Calculated properties

According to DFT-r2SCAN, enargite Cu$_3$AsS$_4$ (-0.8% equibiaxial strain in (001)) has a first-shell S bond distance (max.) of 2.297 Å and a strain perpendicular to the (001) plane of 0.439 %.

At the rev-vdW-DF2 level, FePS$_3$ (No. 12) (-1.2% equibiaxial strain in (001)) (remark: not the ground state) shows a first-shell S bond distance (max.) of 2.057 Å and a strain perpendicular to the (001) plane of 0.663 %.

According to DFT-PBEsol, CdZnNb$_2$S$_7$ (No. 5) (+1.5% equibiaxial strain in (001)) has a first-shell S bond distance (max.) of 2.607 Å and a strain perpendicular to the (001) plane of -1.530 %.

At the rev-vdW-DF2 level, Tl$_4$Ga$_4$SSe$_7$ (No. 6) (+2% equibiaxial strain in (001)) shows a first-shell S bond distance (max.) of 2.629 Å and a strain perpendicular to the (001) plane of -1.657 %.

At the PBE+D3(BJ) level, Hg3S2Se (C2) (-1% biaxial strain in the (001) plane) shows a first-shell S bond distance (max.) of 2.426 Å and a strain perpendicular to the (001) plane of 0.713 %.

At the DFT-PBEsol level, Sr$_2$SnS$_4$ (No. 40) (-2.4% equibiaxial strain in (010)) shows a first-shell S bond distance (max.) of 2.431 Å and a strain perpendicular to the (010) plane of 2.146 %.

According to PBE+D3(BJ), BiS2 (C2/m) (-2% biaxial strain in the (001) plane) has a first-shell S bond distance (max.) of 2.797 Å and a strain perpendicular to the (001) plane of 1.635 %.

At the PBE+D3(BJ) level, ordered Sb$_2$S$_{1.5}$Se$_{1.5}$ (No. 26) shows a first-shell S bond distance (max.) of 2.683 Å.

At the PBE+D3(BJ) level, ZrPtS$_4$ (No. 10) (-2% [010] uniaxial strain) shows a first-shell S bond distance (max.) of 2.548 Å and an average transverse strain of 0.608 %.

According to DFT-PBEsol, Zn4Se2STe (Pm) (-1.5% biaxial strain in the (010) plane) has a first-shell S bond distance (max.) of 2.377 Å and a strain perpendicular to the (010) plane of 1.182 %.

At the PBE+D3(BJ) level, HfS$_3$ (No. 11) (+3% equibiaxial strain in (001)) shows a first-shell S bond distance (max.) of 2.742 Å and a strain perpendicular to the (001) plane of -1.736 %.

At the PBE+D3(BJ) level, As$_2$S$_3$ (No. 2) (-1.5% [100] uniaxial strain) shows a first-shell S bond distance (max.) of 2.304 Å and an average transverse strain of 0.625 %.

According to DFT-PBEsol, Li$_{12}$Mn$_4$SO$_{11}$ (No. 38) (+3% equibiaxial strain in (010)) (remark: not the ground state) has a first-shell S bond distance (max.) of 2.252 Å and a strain perpendicular to the (010) plane of -1.338 %.

At the DFT-r2SCAN level, ordered InTe$_{0.5}$S$_{0.5}$ (No. 69) (+1.6% [001] uniaxial strain) shows a first-shell S bond distance (max.) of 2.507 Å and an average transverse strain of -0.330 %.

According to DFT-r2SCAN, TlTaS$_3$ (No. 62) (+1.5% [100] uniaxial strain) has a first-shell S bond distance (max.) of 2.765 Å and an average transverse strain of -0.532 %.

According to DFT-r2SCAN, In2GaAlS5O (Cm) (-2.4% uniaxial strain along [010]) has a first-shell S bond distance (max.) of 2.808 Å and an average transverse strain of 0.571 %.

At the PBE+D3(BJ) level, ScHS$_2$ (No. 36) (+0.5% equibiaxial strain in (010)) shows a first-shell S bond distance (max.) of 2.605 Å and a strain perpendicular to the (010) plane of -0.574 %.

At the DFT-r2SCAN level, Cd$_6$TeS$_3$Se$_2$ (No. 8) (-1% equibiaxial strain in (001)) shows a first-shell S bond distance (max.) of 2.581 Å and a strain perpendicular to the (001) plane of 1.212 %.

At the DFT-PBEsol level, FeTi$_2$S$_4$ (No. 12) (+2% equibiaxial strain in (001)) shows a first-shell S bond distance (max.) of 2.474 Å and a strain perpendicular to the (001) plane of -1.158 %.

At the DFT-PBE level, FeTaS$_4$ (No. 65) shows a first-shell S bond distance (max.) of 2.482 Å.

At the PBE+D3(BJ) level, HfSnS$_3$Se (No. 8) (+2% equibiaxial strain in (001)) shows a first-shell S bond distance (max.) of 2.655 Å and a strain perpendicular to the (001) plane of -1.072 %.

At the PBE+D3(BJ) level, HfSSe (No. 10) (+2.25% equibiaxial strain in (100)) shows a first-shell S bond distance (max.) of 2.567 Å and a strain perpendicular to the (100) plane of -0.939 %.

According to rev-vdW-DF2, β-SnS (+2.4% [001] uniaxial strain) has a first-shell S bond distance (max.) of 2.926 Å and an average transverse strain of -0.701 %.

At the DFT-r2SCAN level, Ga₄TeSeS₂ (Fmm2) (-1.5% uniaxial strain along [001]) shows a first-shell S bond distance (max.) of 2.305 Å and an average transverse strain of 0.218 %.